First-principles data

Crystal  System  Functional  Remark  Bader charge of the attacked In [e]  Bader charge of the leaving O [e]  Bader charge of the molecule's O [e]  Bader charge of the transferred H [e]
amorphous In2O3 network  reaction In-O + H2O → In-OH + H-O of one molecule with one In-O bond, at one 2.23 Å bond picked as typical, with the attacked In bonded to 6 O, and the leaving O to 4 In at angles of 101°, 103° and 114° to the bond, at the transition state  r²SCAN+rVV10  a learned potential made the glass; other bonds change too  1.96  -1.32  -1.33  0.65